Simulation summary

Compound  Space group  System  Theory  Remark  Result
zinc-blende GaP  F-43m  interstitial H, charge +1  DFT-r2SCAN  rough, as an atom is too loosely held to be harmonic  H–P stretching force constant for the nearest P atom 17.8 eV/Å²; H–Ga stretching force constant for the nearest Ga atom 0.8 eV/Å²; radial force constant k<sub>r</sub> between H and each of the 2nd to 4th closest neighbouring Ga atoms 0.2 eV/Å²; k<sub>stretch</sub>(H–P) for the 2nd–3rd closest P atoms to H 0.5 eV/Å²
monoclinic HfO<sub>2</sub>  P2<sub>1</sub>/c  Ni<sub>Hf</sub> center, charge +2, spin 1, about C1 symmetry, nucleus: Ni with 6 O at 1.84 to 2.01 Å, part of the defect, 1.94 Å from the atom with the most spin  DD-PBE0 on HSE06 geometries  transition-metal guests' couplings missed their lab check; a lower, rearranged state exists; much of the isotropic part may be the PAW potential's error; the orbital term is left out, and may be large  isotropic component of the nickel-61 hyperfine tensor 8.45 MHz
wurtzite AlN with B on 20.8% of the cation sites  -  stress-free, one quasi-random Al38B10N48 cell  DFT-HSE06  not checked against measurements  a-axis length 2.994 Å; c lattice parameter 4.803 Å
Br/Si(100)-(2×1) (two Br per dimer, one on each atom)  -  one impact of a neutral 5 eV H atom, incident along the normal, aimed at a point 0.1 Å from the highest Si atom, on a line that passes 0.77 Å from Br 2.1 Å above the top and 0.10 Å from Si at the top, slab at 0 K  DFT-r2SCAN  not checked against measurements; a longer run might end differently; one trajectory, not a mean  lasting energy change (of the relaxed slab holding the H and whatever left it, at rest, over the untouched slab and the free projectile) -0.95 eV
reaction of adsorbed WCl<sub>2</sub> with adsorbed H to form adsorbed WCl and adsorbed HCl on the Si-terminated (112) surface of WSi<sub>2</sub> in the tetragonal structure  -  -  RPBE//rev-vdW-DF2  -  activation barrier from reactants adsorbed at infinite separation 1.59 eV
LaNi<sub>4</sub>Si  Cmmm  geometry optimized at the r²SCAN level, axis convention c < a < b  r2SCAN with spin–orbit coupling  -  mean Fermi velocity v<sub>F</sub> 3.72 ×10⁵ m/s
rock salt GaN with Mg on 25% of the cation sites and Nb on 12.5% of the cation sites  -  stress-free, one quasi-random Ga30Mg12Nb6N48 cell  HSE06 on r2SCAN+rVV10 geometries  the same calculation in r2SCAN+rVV10 missed its lab check  ΔE vs. wurtzite (B4) 441.6 meV per formula unit
dicobalt hexacarbonyl tert-butylacetylene adsorbed on a free monolayer of MoS2  -  coverage 0.72 per nm², intact  RPBE-D3//r2SCAN+rVV10  not checked against measurements  adsorption energy, negative when adsorption is favourable -0.83 eV
an isolated pair of neutral He and Ba atoms  -  lowest electronic state found, positive if the Ba end is positive  scalar-relativistic r2SCAN  -  net electric dipole at a pair distance of 2.4 Å -1.76 D; net electric dipole at a pair distance of 2.6 Å -1.86 D; net electric dipole at a pair distance of 2.8 Å -1.83 D; net electric dipole at a pair distance of 3 Å -1.70 D; net electric dipole at a pair distance of 3.25 Å -1.59 D; net electric dipole at a pair distance of 3.5 Å -1.30 D
Ru  P6<sub>3</sub>/mmc  randomly distributed B interstitials, defect-to-lattice-site ratio 6.2:100  DFT-PBEsol  -  ρ<sub>calc</sub> 12.3 g/cm3; volumetric strain with respect to the ideal crystal with an equal number of sites (error bar of at least 0.5 percentage points) 4.0 %
reaction Ta(CH3)3Cl2(g) + 2 Si3H8(g) → TaSi2(s) + SiCl2(g) + 3 SiH3CH3(g) + 7/2 H2(g)  -  -  CCSD(T) with measured sublimation enthalpies and rev-vdW-DF2's formation energy of the solid  -  298 K reaction enthalpy -2.92 eV
host Ga-O bond close to the interface of an amorphous HfO<sub>2</sub> film on amorphous InGa<sub>3</sub>Zn<sub>2</sub>O<sub>8</sub>  -  2.2 Å into the amorphous InGa3Zn2O8 from interface 1, total charge 0, reaction: Ga-O + H2O → Ga-OH + H-O  RPBE  one path at one site in one model; may include a change elsewhere in the stack; not checked against measurements  relative energy of the initial state (zero: separated neutral site and H<sub>2</sub>O gas molecule) 1.00 eV; E<sub>TS</sub> relative to neutral site + H<sub>2</sub>O(g) 1.66 eV; E<sub>FS</sub> − E(site⁰) − E(H<sub>2</sub>O, gas) 1.07 eV